Simulation summary

LAK on r2SCAN geometries run on InGaZnO4 with an amorphous structure, Ga atom (bonded to 4 O; 2.80 Å from the defect) at interstitial H (charge -1; as H on metal; nearest metals In at 2.1 Å, In at 2.1 Å, Zn at 2.7 Å, Ga at 2.7 Å and In at 2.7 Å) (remark: such values missed their lab check; a learned potential made the glass; usually not the lowest form at this charge) finished: quadrupole coupling C_Q of ⁷¹Ga = -13.6 MHz
scalar-relativistic PBE0 run on an isolated pair of neutral Ne and Sn atoms, lowest electronic state found, relative to the separate atoms (remark: not checked against measurements) finished: interaction energy (1.1 Å apart) = 55.38 eV, interaction energy (1.2 Å apart) = 34.70 eV, interaction energy (1.3 Å apart) = 21.93 eV, interaction energy (1.4 Å apart) = 14.03 eV, interaction energy (1.5 Å apart) = 9.090 eV, interaction energy (1.6 Å apart) = 5.970 eV
scalar-relativistic r2SCAN run on an isolated pair of neutral C and Cl atoms, lowest electronic state found, the interaction energy over the bare nuclei's repulsion (remark: not checked against measurements) finished: screening function (0.8 Å apart) = 0.0370, screening function (0.9 Å apart) = 0.0231, screening function (1 Å apart) = 0.0132, screening function (1.1 Å apart) = 0.00640, screening function (1.2 Å apart) = 0.00186, screening function (1.3 Å apart) = -0.00109
r2SCAN+rVV10 run on a-Al2O3 slab with 7.2 surface OH per nm², tricarbonyl(trimethylenemethane)ruthenium adsorbed on a full inhibitor layer of bis(dimethylamino)dimethylsilane (bound by SiMe2(NMe2)2 + H* → SiC4H12N* + C2H7N; 1.8 per nm²), less one molecule per cell,, 1.11 nm² cell (remark: not checked against measurements; one patch of a glass that a learned potential made; the slab has a lower form) finished: molecular adsorption energy (negative if bound) = -0.81 eV
r2SCAN+rVV10 run on ZrO2 (polar orthorhombic Pca2₁) doped with Tm on 18.8% of the cation sublattice and charge-balanced by vacancies on 4.69% of O sites, stress-free, one quasi-random Zr26Tm6O61 cell, single domain, axis 1 the long one and 3 along the polarization as counted from fluorite (remark: not checked against measurements; the polar phase is strongly distorted) finished: elastic constant C11 = 322 GPa, elastic constant C22 = 393 GPa, elastic constant C33 = 373 GPa, elastic constant C23 = 131 GPa, elastic constant C13 = 93 GPa, elastic constant C12 = 129 GPa
transition-state theory on r2SCAN-D4//PBE0-D3(BJ) run on gas-phase reaction SiCl3(NEt2) → SiCl3(NHEt) + C2H4 (remark: not checked against measurements) finished: log10 of the high-pressure rate constant in s⁻¹ (200 °C) = -17.7, log10 of the high-pressure rate constant in s⁻¹ (300 °C) = -12.2, log10 of the high-pressure rate constant in s⁻¹ (400 °C) = -8.3
scalar-relativistic r2SCAN run on Li–Se pair (neutral atoms, isolated), lowest electronic state found, positive if the Se end is positive finished: dipole moment (0.8 Å apart) = 1.13 D, dipole moment (0.9 Å apart) = 0.30 D, dipole moment (1 Å apart) = -1.19 D, dipole moment (1.1 Å apart) = -2.57 D, dipole moment (1.2 Å apart) = -3.06 D, dipole moment (1.3 Å apart) = -3.29 D
DFT-PBEsol run on lone Mo adatom on the Mn-alloyed Cu(100) surface, with Mn in 25% of top-layer sites (remark: functionals disagree on its spin; the added element's arrangement is assumed) finished: distance to the nearest Mn atom (at its lowest site) = 1.94 Å, height above the clean surface's outermost atom (at its lowest site) = 1.37 Å, Bader charge (at its lowest site) = 0.29 e, magnitude of its Hirshfeld spin moment (at its lowest site) = 1.00 μB
HSE06 (relaxed in HSE06) run on H at an interstitial site in a-Ga2O3 (remark: a learned potential made the glass; not checked against measurements) finished: standard deviation over sites of the lowest single-hop barrier (charge +1, the proton moves to another O) = 0.20 eV, standard deviation over sites of the lowest single-hop barrier (charge -1, from H on metal to a hydroxyl) = 0.41 eV
r2SCAN ΔSCF run on bixbyite indium(III) oxide, hydrogen–fluorine complex (H_i–F_i), charge 0, atom: F with 3 In at 2.14 to 2.43 Å and 5 O at 2.45 to 2.72 Å, part of the defect (remark: such values missed their lab check, which had only other elements) finished: core-level F 1s binding-energy shift (relative to F on O's site at charge +1) = -1.61 eV, initial-state part of the F 1s shift (relative to F on O's site at charge +1) = -1.83 eV, final-state (screening) part of the F 1s shift (relative to F on O's site at charge +1) = 0.22 eV
B3LYP-D4/C-PCM run on the second intermediate in the aqueous cleavage of the Si-N bond of SiF3-NHSiH3 (a cluster model of silicon nitride) by HF with H3PO4, 3 further explicit waters, etchant at 1 mol/L, its parts already together, associative path; at this point: adduct finished: Si-N distance (bond to the leaving group) = 1.919 Å
transition-state theory on ωB97M-V//r2SCAN+rVV10 run on β-Si3N4(0001), surface coverage 6.0 NH2 nm⁻² and 6.0 NH nm⁻², reaction N-AlEt2* + NH3 → N-AlEt(NH2)* + C2H6 (co-reactant's ligand exchange; following N-H* + AlEt3 → N-AlEt2* + C2H6; the grafted Al is bonded to one N and two NH2 of the surface), 1.50 nm² cell (remark: r2SCAN+rVV10 missed its lab check on barriers; a higher saddle may lie on the way; a lower path may exist) finished: log10 of the rate constant of crossing the barrier in s⁻¹ (from the adsorbed state, 300 °C) = -3.3, log10 of the rate constant of crossing the barrier in s⁻¹ (from the adsorbed state, 400 °C) = -1.0